compound  space group  system  method  result
MnFe₂Ga  Fm3̄m, No. 225  lattice fixed to that of MnFe₂Si  hybrid DFT (HSE06)  near-Fermi-level density of states (DOS, window half-width ≈ 0.2 eV) 0.704 states/eV per atom; degree of spin polarisation around EF -66.69 %; maximum atom-resolved spin moment 3.652 Bohr magnetons
SrAuZn2Ge  I4mm  on the lattice of CaAuZn2Ge  DFT-PBEsol  near-Fermi-level density of states (DOS, window half-width ≈ 0.2 eV) 0.301 states/eV per atom; unscreened plasma energy averaged over polarisation directions 5.525 eV; basal-plane Drude plasma energy ħω_p 4.946 eV; c-axis Drude plasma frequency 6.532 eV; ρ0λ averaged over transport directions 14.69 10⁻¹⁶ Ω m²; resistivity–mean free path product in the basal plane 16.48 10⁻¹⁶ Ω m²